DFT results

Compound  Symmetry  Case  experimental value  Theory  Remark  Result
ordered Sn$_{0.5}$Si$_{0.5}$O$_{2}$  Cmmm, No. 65  (010) surface, 9.7 Å slab  -  DFT-LDA  -  ionization potential 7.3 eV
rock-salt SrS  -  (110) surface, 4.2 Å slab  -  HSE06@PBE  -  ionization potential 5.3 eV
NbNiO$_{4}$  P2/c, No. 13  (001) surface, 5.0 Å slab  -  r2SCAN meta-GGA  -  magnetic moment 0.2 μB per atom
NbAlO$_{4}$  Pbcn, No. 60  (010) surface, 5.6 Å slab  -  MACE-MPA-0 (machine-learned potential)  -  E$_{surf}$ 0.6 J/m²
AlB$_{2}$N$_{3}$  I$\bar{4}$m2, No. 119  Ge$_\text{Al}$, 1 in every 5 substituted  -  DFT (PBEsol)  -  lattice constant a 2.711 Å; unit-cell parameter c 11.96 Å; average bond length at the dopant site (4 nearest neighbors) 1.849 Å; relative change in mean atomic volume 0.609 %
Sr4Au4AsPBi2  Imm2  -  -  PET-OMat-S (machine-learned potential)  -  ΔH$_{f}$ -0.8 eV/atom
CuSr$_{2}$O$_{3}$  Immm, No. 71  -  -  PBE+D3  -  D(E) averaged from about 0.2 eV below to about 0.2 eV above E$_{F}$ 0.121 states/eV per atom
GaPO4  I-4  (100) surface, 7.4 Å film  -  HSE06 hybrid DFT  -  electron affinity 4.8 eV
Bi2Sb2STe5  P-1  -  -  r2SCANh  -  theoretical largest E$_{g}$ near the Fermi energy 0.489 eV; theoretical energy gap between occupied and unoccupied states 0.489 eV
NiSi$_{2}$  I4/mcm, No. 140  (100) surface, 8.2 Å slab  -  DFT (PBE)  -  D(E) averaged from about 0.2 eV below to about 0.2 eV above E$_{F}$ 0.401 states/eV per atom
ZnSiO$_{3}$  C2/m, No. 12  -  -  DFT (PBEsol)  -  lattice constant a 16.28 Å; lattice parameter b 2.872 Å; unit-cell parameter c 5.396 Å
orthorhombic MoGe$_{2}$  -  (100) surface, 12.6 Å slab  -  DFT (PBEsol)  -  D(E) averaged from about 0.2 eV below to about 0.2 eV above E$_{F}$ 0.484 states/eV per atom
SrCa3O4  R-3m  (11-20) surface, 3.4 Å film  -  DFT (PBEsol)  -  ionization potential 3.7 eV
In$_{5}$Ag$_{4}$Au$_{2}$Sn  Cm, No. 8  -  -  PW91  -  D(E) averaged from about 0.4 eV below to about 0.4 eV above E$_{F}$ 0.324 states/eV per atom
Cd5ZnS2Se4  P3m1  neutral Se-on-S antisite (site 1 of 2), 36-atom cell, from the pure elements  -  r2SCAN meta-GGA  -  formation energy E$_{f}$ 0.1 eV
Ge5Si7  P3m1  P substituting for Si (site 4 of 7), 1 in 21  -  PW91  doubtful  cell spin magnetic moment 0.395 μ_B; maximum spin magnetic moment on a single atom 0.022 μ_B
PbSnHf$_{2}$Si$_{4}$O$_{16}$  Imm2, No. 44  -  -  DFT (PBE)  -  ΔH$_{f}$ -2.4 eV/atom
VRuO$_{4}$  Cmmm, No. 65  -  -  PET-MAD-S 1.6 (machine-learned potential)  -  volume 10 Å³ per atom
MnP-type WP  -  (100) surface, 5.7 Å slab  -  vdW-DF-C09  doubtful: it includes the strain energy of another functional's geometry  E$_{surf}$ 2.7 J/m²
K$_{2}$Rb$_{2}$OBr$_{2}$  Imm2, No. 44  -  -  SevenNet-0 (machine-learned potential)  -  bulk modulus K 18 GPa
MoZrS$_{4}$  P$\bar{6}$m2, No. 187  Br$_\text{S}$ (next to 3 Mo), 1 in every 16 substituted  -  r2SCAN+D3(BJ)  -  ΔE$_{sub}$ 0.7 eV
ThCoPb  P-62m  -  -  PET-OMat-S (machine-learned potential)  -  ΔH$_{f}$ -0.3 eV/atom
ScGaO$_{3}$  C2/m, No. 12  (100) surface, 12.7 Å slab  -  r2SCAN meta-GGA  doubtful: it includes the strain energy of another functional's geometry  E$_{surf}$ 0.7 J/m²
brookite TiO2  Pbca  -  formation enthalpy = -3.254 eV/atom (brookite, 298 K)  DFT (PBE)  doubtful: it includes the strain energy of another functional's geometry  ΔH$_{f}$ -3.0 eV/atom
CoHfSi  -  thin (110)-oriented layer, thickness ≈ 8 Å, indices referred to the ordered cell  -  DFT (PBEsol)  -  WF 3.8 eV
InAl$_{2}$ScO$_{6}$  R3, No. 146  -  -  DFT-LDA  doubtful: it includes the strain energy of another functional's geometry  mixing energy relative to ScAl$_{3}$O$_{6}$ and ScIn$_{3}$O$_{6}$ in the R3 structure 43.05 meV atom⁻¹
BiSbSeTe$_{2}$  C2/m, No. 12  -  -  PET-OMAD-S+D3(BJ) (machine-learned potential)  -  ΔH$_{f}$ -0.2 eV/atom
Co$_{3}$Cu$_{3}$S$_{4}$Se$_{2}$  P3m1, No. 156  -  -  WC  -  D(E) averaged from about 0.4 eV below to about 0.4 eV above E$_{F}$ 0.730 states/eV per atom; spin polarisation near the Fermi level -9.28 %; maximum spin magnetic moment on a single atom 0.821 μ_B
NaNO$_{2}$  Imm2, No. 44  P$_\text{O}$, 1 in every 16 substituted  -  SevenNet-0 (machine-learned potential)  -  ΔE$_{sub}$ 3.3 eV
ordered Sn$_{0.25}$Si$_{0.75}$C  P$\bar{4}$3m, No. 215  -  -  HSE06@PBE  -  theoretical bandgap energy 2.5 eV
Ga3PAs2  Cm  -  -  DFT (PBE)  -  average distance between P and its 4 nearest neighbours 2.411 Å
ordered FeSe$_{0.5}$Te$_{0.5}$  P$\bar{6}$m2, No. 187  (11$\bar{2}$0) surface, 4.0 Å slab  -  DFT (PBE)  -  D(E) averaged from about 0.2 eV below to about 0.2 eV above E$_{F}$ 1.627 states/eV per atom; spin polarisation near the Fermi level -10.02 %; maximum spin magnetic moment on a single atom 2.780 μ_B